Computed values

## amorphous HfO2 with 6.7 OH per nm², reaction O-H* + Ru(EtCp)2 → O-Ru(EtCp)* + EtCpH (Ru(EtCp)2 = bis(ethylcyclopentadienyl)ruthenium) at a full inhibitor layer of 3-hexyne (bound by hexyne + H* → C6H11*; 2.5 per nm²), 1.19 nm² cell, gas at 10 Pa
transition-state theory on rev-vdW-DF2//r2SCAN+rVV10 results
remark: not checked against measurements; from a constrained structure, not a true saddle; one patch of a glass that a learned potential made; with estimated vibrations
log10 of the site-normalized net reaction rate in s⁻¹ at 150 °C, with competing channels neglected: -27.0
log10 of the site-normalized net reaction rate in s⁻¹ at 250 °C, with competing channels neglected: -22.2
log10 of the site-normalized net reaction rate in s⁻¹ at 350 °C, with competing channels neglected: -18.9

## bare TiN(100) surface, reaction InMe3 → InMe2* + Me* (InMe3 = trimethylindium), 1.16 nm² surface unit cell, gas-phase pressure of 10 Pa
transition-state theory on rev-vdW-DF2//r2SCAN+rVV10 results
remark: this method missed its lab check on sticking probabilities; a structure isn't fully relaxed; the product can fall back, so it assumes a further step that takes 1 s
log10 of the site-normalized net reaction rate in s⁻¹ at 150 °C, with competing channels neglected: -5.0
log10 of the site-normalized net reaction rate in s⁻¹ at 250 °C, with competing channels neglected: -6.8
log10 of the site-normalized net reaction rate in s⁻¹ at 350 °C, with competing channels neglected: -8.0
log10 of the site-normalized net reaction rate in s⁻¹ at 450 °C, with competing channels neglected: -8.8

## amorphous SiO2 film surface with an areal OH density of 4.1/nm², reaction O-H* + Ru(dmpd)2 → O-Ru(dmpd)* + Hdmpd (Ru(dmpd)2 = bis(2,4-dimethylpentadienyl)ruthenium) at a full inhibitor layer of acetic acid (bound by AcOH + OH* → C2H3O2* + H2O; 3.4 per nm²), less one molecule per cell,, 1.45 nm² surface unit cell, gas-phase pressure of 10 Pa
transition-state theory on ωB97M-V//r2SCAN+rVV10 results
remark: not checked against measurements; a lower path may exist; a spectator ligand has slipped on or left its metal; an unconfirmed saddle; one patch of a glass that a learned potential made; the separated products may be too high; the slab has a lower form; with estimated vibrations
log10 of the site-normalized net reaction rate in s⁻¹ at 150 °C, with competing channels neglected: -19.8
log10 of the site-normalized net reaction rate in s⁻¹ at 250 °C, with competing channels neglected: -16.3
log10 of the site-normalized net reaction rate in s⁻¹ at 350 °C, with competing channels neglected: -13.9

## bare Ru(0001), reaction Ru(tmm)(CO)3 → C7H5O3Ru* + H* (by C-H scission; Ru(tmm)(CO)3 = tricarbonyl(trimethylenemethane)ruthenium) at a full inhibitor layer of 3-hexyne (bound by hexyne → C6H9* + ½ H2; 3.2 per nm²), less one molecule per cell,, 1.57 nm² cell, gas at 10 Pa
transition-state theory on rev-vdW-DF2//r2SCAN+rVV10 results
remark: not checked against measurements; assumes that the H is carried off; with estimated vibrations
log10 of the site-normalized net reaction rate in s⁻¹ at 150 °C, with competing channels neglected: -11.4
log10 of the site-normalized net reaction rate in s⁻¹ at 250 °C, with competing channels neglected: -9.5
log10 of the site-normalized net reaction rate in s⁻¹ at 350 °C, with competing channels neglected: -8.1

## amorphous Al2O3 film surface with an areal OH density of 7.2/nm², reaction [C2H3O2]* + HfCl4 → Cl* + [C2H3O2]HfCl3* at a full inhibitor layer of acetic acid (bound by AcOH + OH* → C2H3O2* + H2O; 5.4 per nm²), 1.11 nm² surface unit cell, gas-phase pressure of 10 Pa
transition-state theory on r2SCAN+rVV10 results
remark: not checked against measurements; one patch of a glass that a learned potential made; the product can fall back, so it assumes a further step that takes 1 s; the reference layer relaxed to a lower form; the slab has a lower form; with estimated vibrations
log10 of the site-normalized net reaction rate in s⁻¹ at 150 °C, with competing channels neglected: -24.6
log10 of the site-normalized net reaction rate in s⁻¹ at 250 °C, with competing channels neglected: -19.9
log10 of the site-normalized net reaction rate in s⁻¹ at 350 °C, with competing channels neglected: -17.1

## amorphous Si3N4 with surface densities of 4.3 NH2 and 4.3 NH per nm², reaction N-H* + HfCp2Cl2 → N-Hf(C5H5)2Cl* + HCl (HfCp2Cl2 = dichlorobis(cyclopentadienyl)hafnium) at a full inhibitor layer of acetylacetone (enol) (bound by Hacac + NH2* → C5H7O2* + NH3; 3.4 per nm²), less one molecule per cell,, 1.16 nm² surface unit cell, gas-phase pressure of 10 Pa
transition-state theory on ωB97M-V//r2SCAN+rVV10 results
remark: not checked against measurements; from a constrained structure, not a true saddle; its edge-sharing tetrahedra may be unusually reactive; one patch of a glass that a learned potential made; the products lie above the transition state; the slab has a lower form; with estimated vibrations
log10 of the site-normalized net reaction rate in s⁻¹ at 150 °C, with competing channels neglected: -21.2
log10 of the site-normalized net reaction rate in s⁻¹ at 250 °C, with competing channels neglected: -17.6
log10 of the site-normalized net reaction rate in s⁻¹ at 350 °C, with competing channels neglected: -15.1

## amorphous Si2N2O surface terminated with 1.7 NH2, 3.4 OH and 3.4 NH groups per nm², reaction O-H* + HfCp(NMe2)3 → O-Hf(NMe2)3* + CpH (HfCp(NMe2)3 = (cyclopentadienyl)tris(dimethylamido)hafnium), 1.18 nm² surface unit cell, gas-phase pressure of 10 Pa
transition-state theory on r2SCAN+rVV10 results
remark: this method missed its lab check on sticking probabilities; its edge-sharing tetrahedra may be unusually reactive; one patch of a glass that a learned potential made; the slab has a lower form; with estimated vibrations
log10 of the site-normalized net reaction rate in s⁻¹ at 150 °C, with competing channels neglected: -2.6
log10 of the site-normalized net reaction rate in s⁻¹ at 250 °C, with competing channels neglected: -2.7
log10 of the site-normalized net reaction rate in s⁻¹ at 350 °C, with competing channels neglected: -2.8
log10 of the site-normalized net reaction rate in s⁻¹ at 450 °C, with competing channels neglected: -2.8

## bare Mo(110) surface, reaction C6H6N* + H2 → aniline + H* at a full inhibitor layer of aniline (bound by aniline → C6H6N* + ½ H2; 2.6 per nm²), 1.54 nm² surface unit cell, gas-phase pressure of 10 Pa
transition-state theory on rev-vdW-DF2//r2SCAN+rVV10 results
remark: r2SCAN+rVV10 missed its lab check on layers' densities and losses; a higher saddle may lie on the way; the loss may only thin the layer
log10 of the site-normalized net reaction rate in s⁻¹ at 150 °C, with competing channels neglected: -19.6
log10 of the site-normalized net reaction rate in s⁻¹ at 250 °C, with competing channels neglected: -14.1
log10 of the site-normalized net reaction rate in s⁻¹ at 350 °C, with competing channels neglected: -10.5
log10 of the site-normalized net reaction rate in s⁻¹ at 450 °C, with competing channels neglected: -7.9

## amorphous TiO2 with 4.1 OH per nm², reaction O-H* + Ru(tmm)(CO)3 → O-Ru(CO)3(tmm·H)* (Ru(tmm)(CO)3 = tricarbonyl(trimethylenemethane)ruthenium) at a full inhibitor layer of butanethiol (bound by BuSH + OH* → C4H9S* + H2O; 2.7 per nm²), less one molecule per cell,, 1.46 nm² cell, gas at 10 Pa
transition-state theory on rev-vdW-DF2//r2SCAN+rVV10 results
remark: not checked against measurements; one patch of a glass that a learned potential made; the product can fall back, so it assumes a further step that takes 1 s; with estimated vibrations
log10 of the site-normalized net reaction rate in s⁻¹ at 150 °C, with competing channels neglected: -7.1
log10 of the site-normalized net reaction rate in s⁻¹ at 250 °C, with competing channels neglected: -8.3
log10 of the site-normalized net reaction rate in s⁻¹ at 350 °C, with competing channels neglected: -9.2

## clean C54-TiSi2(001) surface, reaction Hf(NMe2)4 → Hf(NMe2)3* + NMe2* (Hf(NMe2)4 = tetrakis(dimethylamido)hafnium) at a full inhibitor layer of bis(dimethylamino)dimethylsilane (bound by SiMe2(NMe2)2 → SiC4H12N* + C2H6N*; 1.3 per nm²), less one molecule per cell,, 1.57 nm² surface unit cell, gas-phase pressure of 10 Pa
transition-state theory on rev-vdW-DF2//r2SCAN+rVV10 results
remark: not checked against measurements; the product can fall back, so it assumes a further step that takes 1 s; the slab has a lower form; with estimated vibrations
log10 of the site-normalized net reaction rate in s⁻¹ at 150 °C, with competing channels neglected: -0.2
log10 of the site-normalized net reaction rate in s⁻¹ at 250 °C, with competing channels neglected: 0.1
log10 of the site-normalized net reaction rate in s⁻¹ at 350 °C, with competing channels neglected: 0.3

## bare Cu(111) surface, reaction Ru(EtCp)2 → Ru(EtCp)* + EtCp* (Ru(EtCp)2 = bis(ethylcyclopentadienyl)ruthenium) at a full inhibitor layer of 1,3-dimethylimidazol-2-ylidene (bound by IMe → C5H7N2* + ½ H2; 3.4 per nm²), 1.48 nm² surface unit cell, gas-phase pressure of 10 Pa
transition-state theory on optB88-vdW//r2SCAN+rVV10 results
remark: not checked against measurements; a surface atom is drawn up, over an unknown barrier; from a constrained structure, not a true saddle; the final products' energy is unknown; with estimated vibrations
log10 of the site-normalized net reaction rate in s⁻¹ at 150 °C, with competing channels neglected: -33.4
log10 of the site-normalized net reaction rate in s⁻¹ at 250 °C, with competing channels neglected: -27.2
log10 of the site-normalized net reaction rate in s⁻¹ at 350 °C, with competing channels neglected: -22.8

## bare W(110), reaction [C4H10O3Si]H* + HfCl4 → [C4H10O3Si]HfCl3* + HCl at a full inhibitor layer of butyltrihydroxysilane (bound by Si(nBu)(OH)3 → SiC4H11O3* + ½ H2; 5.4 per nm²), less one molecule per cell,, 1.48 nm² cell, gas at 10 Pa
transition-state theory on optB88-vdW//r2SCAN+rVV10 results
remark: not checked against measurements; from a constrained structure, not a true saddle; the reference layer relaxed to a lower form; the separated products may be too high; with estimated vibrations
log10 of the site-normalized net reaction rate in s⁻¹ at 150 °C, with competing channels neglected: -3.2
log10 of the site-normalized net reaction rate in s⁻¹ at 250 °C, with competing channels neglected: -2.8
log10 of the site-normalized net reaction rate in s⁻¹ at 350 °C, with competing channels neglected: -2.6